DFT results

DFT (LDA) gives Hf₃NbPd₂ (P4mm) (remark: doubtful: the result may owe much to the strain of another method's geometry) an electronic DOS in a window of about ±0.2 eV centered on the Fermi energy of 0.646 states/eV per atom.
r²SCAN+rVV10 predicts that MoRu2Ni (P4/mmm) has an electronic DOS in a window of about ±0.2 eV centered on the Fermi energy of 0.597 states/eV per atom and a mean Fermi velocity ⟨v_F⟩ of 4.986 10⁵ m/s.
rev-vdW-DF2 gives Heusler alloy TiRu₂Ge an electronic DOS in a window of about ±0.2 eV centered on the Fermi energy of 0.056 states/eV per atom.
AM05 predicts that TiNbGaAl (Pmmm) has an electronic DOS in a window of about ±0.2 eV centered on the Fermi energy of 0.575 states/eV per atom and a mean Fermi velocity ⟨v_F⟩ of 4.704 10⁵ m/s.